HSE06 hybrid DFT predicts that Al₅ZrC₄ in P3m1, no. 156 has a lowest optical phonon at the zone centre (negative if imaginary) of -84.83 cm⁻¹.

DFT (PBEsol) predicts that Li₅PO₅ in C2/m, no. 12 has a formation energy of -2.09 eV/atom.

r2SCAN meta-GGA gives BiCu₂In₂Sb in P-4m2, no. 115 (remark: doubtful: the k-mesh, or the interpolation on it, may be too coarse) a density of states within about 0.2 eV of the Fermi level of 0.469 states/eV per atom.

GFN1-xTB (tight binding) gives B₂PAs in R3m, no. 160 (under biaxial strain of -2.4% in the (10-10) plane) a volume of 12.0 Å³/atom.

r²SCAN+D3(BJ) predicts that C₂H₆N₁₀S₂ in P-1, no. 2 (under biaxial strain of +1% in the (001) plane) has a theoretical band gap of 2.51 eV.

SevenNet-l3i5 (machine-learned potential) gives Sn₂W₃Mo₃ in R-3, no. 148 a formation energy of 0.16 eV/atom.

GLLB-SC gives anatase (titanium(IV) oxide) a mean electron effective mass of 0.80 m_e. Experiment gives TiO2 (I41/amd) an electron mass of 1 m_e (anatase, approximate).

r2SCAN meta-GGA gives In₂Cu₂Au₇ in Immm, no. 71 (under biaxial strain of +3% in the (001) plane) a longest distance from In to its first shell of neighbours of 3.137 Å and a strain normal to the (001) plane of -3.995 %.

DFT (PBEsol) gives Ba2BiSbO2Te3 in Cm (remark: doubtful) a hole mass (harmonic mean over directions) of 0.274 m_e.

PBEsol+U predicts that AlInCu₂O₄ in P2/m, no. 10 (remark: doubtful) has a hole mass (harmonic mean over directions) of 1.296 m_e.

DFT (PBEsol) gives Be₃MgSe₄ in P-43m, no. 215 (under biaxial strain of +3% in the (001) plane) a mean electron effective mass of 0.45 m_e.

DFT (PBEsol) gives Ni₇Si in Fm-3m, no. 225 a volume of 10.4 Å³/atom.

DFT (PBEsol) predicts that Gd₃Al₅O₁₂ (gadolinium aluminium garnet) in Ia-3d, no. 230 (in the Gd₃Ga₅O₁₂ lattice) has a bulk modulus of 131 GPa.

DFT (PBEsol) predicts that Ni₄HfMg in F-43m, no. 216 (under biaxial strain of -3.6% in the (001) plane) has a volume of 12.4 Å³/atom.

HSE06 hybrid DFT predicts that Bi₂NiMn₆ in P-62m, no. 189 (remark: not the ground state; doubtful: it relaxed to a cell whose proportions differ from the given one's by over 8%) has a density of states within about 0.2 eV of the Fermi level of 0.249 states/eV per atom, a spin polarisation near the Fermi level of 4.60 % and a largest spin moment on one atom of 4.486 μB.

r2SCAN meta-GGA predicts that MoGe₂ (molybdenum digermanide) in P6₂22, no. 180 has a formation energy of -0.06 eV/atom.